r2SCAN run on a-InGaZnO (In:Ga:Zn = 3:2:1), O atom (bonded to 2 In and 1 Ga; 3.56 Å from the defect) at interstitial H (charge -1; as H on metal; nearest metals In at 1.7 Å, In at 2.0 Å, Ga at 2.6 Å, Ga at 2.7 Å and Ga at 3.5 Å) (remark: such values missed their lab check; a learned potential made the glass; usually not the lowest form at this charge) finished: NQCC C_Q for ¹⁷O = 5.49 MHz, asymmetry ηQ of the quadrupole coupling tensor = 0.23
r2SCAN+rVV10 run on α-cristobalite SiO2(101) with 4.9 F per nm², etch step (*O)3SiF + ClF3(g) → (*O)2SiF2 + *OClF2 (ClF3 breaking the Si-O back bond), 1.63 nm² cell (remark: this method missed its lab check on barriers; a lower path may exist; other bonds change too) finished: back-reaction barrier = 0.17 eV